Simulation summary

harmonic transition-state theory on RPBE//rev-vdW-DF2 gives the reaction Ir(cyclo[CH2CHCHCHCHCH])(EtCp)* → Ir(EtCp)* + cyclo[CH2CHCHCHCHCH]* on Ir(111) a log10 of the forward rate constant in s⁻¹ (200 °C) of 7.1, a log10 of the forward rate constant in s⁻¹ (300 °C) of 8.1, a log10 of the forward rate constant in s⁻¹ (400 °C) of 8.8 and a log10 of the backward rate constant in s⁻¹ (300 °C, per site at unit coverages) of -3.6.

harmonic transition-state theory on rev-vdW-DF2 predicts that the reaction MoCp(CO)2(NO)* + O* → Mo(CO)2(NO)* + cyclo[CH(O)CHCHCHCH]* on Mo(111) (remark: this method missed its lab check on barriers; only an estimate, as no saddle converged) has a log10 of the forward rate constant in s⁻¹ (200 °C, per site at unit coverages) of -11.7, a log10 of the forward rate constant in s⁻¹ (300 °C, per site at unit coverages) of -7.6, a log10 of the forward rate constant in s⁻¹ (400 °C, per site at unit coverages) of -4.7 and a log10 of the backward rate constant in s⁻¹ (300 °C, per site at unit coverages) of 3.1.

harmonic transition-state theory on rev-vdW-DF2 gives the dissociation of adsorbed Si2H6 into adsorbed SiH3SiH2 and H on Si-precovered Ru(0001) (11.8 Si atoms per nm²) (in-plane cell area 1.02 nm²) (remark: this method missed its lab check on clean surfaces' barriers; the layer has a lower arrangement that the search missed) a log10 of the forward rate constant in s⁻¹ (200 °C) of 10.3, a log10 of the forward rate constant in s⁻¹ (300 °C) of 10.6, a log10 of the forward rate constant in s⁻¹ (400 °C) of 10.8 and a log10 of the reaction probability per collision from the gas (300 °C) of -1.5.

harmonic transition-state theory on rev-vdW-DF2 gives the reaction CNH2* → NH2* + C* on Si-terminated TiSi(210) (axes b < c < a) (remark: this method missed its lab check on barriers) a log10 of the forward rate constant in s⁻¹ (200 °C) of -4.0, a log10 of the forward rate constant in s⁻¹ (300 °C) of -0.9 and a log10 of the forward rate constant in s⁻¹ (400 °C) of 1.3.

harmonic transition-state theory on r2SCAN+rVV10//rev-vdW-DF2 predicts that Rh(CH2CHCH2)3(a) → Rh(CH2CHCH2)2(a) + CH2CHCH2(a) on hydrogen-precovered rhodium (111) at 12.7 H nm⁻² (in-plane cell area 1.57 nm²) (remark: the same calculation in rev-vdW-DF2 missed its lab check on clean surfaces' barriers; DFT didn't follow the whole path; the slab's lower magnetic state isn't used; may be too fast, as any rise to the separated fragments isn't counted) has a log10 of the forward rate constant in s⁻¹ (200 °C) of 10.2, a log10 of the forward rate constant in s⁻¹ (300 °C) of 10.6 and a log10 of the forward rate constant in s⁻¹ (400 °C) of 10.9.

harmonic transition-state theory on optB88-vdW//rev-vdW-DF2 gives SiHCl2(a) → SiCl2(a) + H(a) on the Si-terminated (111) face of CoSi2 (remark: the same calculation in rev-vdW-DF2 missed its lab check on barriers) a log10 of the forward rate constant in s⁻¹ (200 °C) of 8.5, a log10 of the forward rate constant in s⁻¹ (300 °C) of 9.2, a log10 of the forward rate constant in s⁻¹ (400 °C) of 9.7 and a log10 of the backward rate constant in s⁻¹ (300 °C, per site at unit coverages) of 8.2.

harmonic transition-state theory on RPBE//rev-vdW-DF2 predicts that the reaction AlCpI2* → AlI2* + (Cp)* on Al/Rh-terminated RhAl(110) (remark: close to its periodic image, so may depend on the cell's size; the barrier may be far too high, as the path may not begin at the reactant's lowest pose; only an estimate, as no saddle converged) has a log10 of the forward rate constant in s⁻¹ (200 °C) of 3.1, a log10 of the forward rate constant in s⁻¹ (300 °C) of 5.1, a log10 of the forward rate constant in s⁻¹ (400 °C) of 6.6 and a log10 of the reaction probability per collision from the gas (300 °C) of -5.8.

harmonic transition-state theory on r2SCAN+rVV10//rev-vdW-DF2 predicts that the reaction TiCpCl3* → Ti(cyclo[CCHCHCHCH])Cl3* + H* on Si-terminated C49-TiSi2(021) (axes a < c < b) (remark: the same calculation in rev-vdW-DF2 missed its lab check on barriers; further bonds break past the saddle) has a log10 of the forward rate constant in s⁻¹ (200 °C) of 2.1, a log10 of the forward rate constant in s⁻¹ (300 °C) of 3.8, a log10 of the forward rate constant in s⁻¹ (400 °C) of 5.0, a log10 of the backward rate constant in s⁻¹ (300 °C, per site at unit coverages) of -2.8 and a log10 of the reaction probability per collision from the gas (300 °C) of -7.4.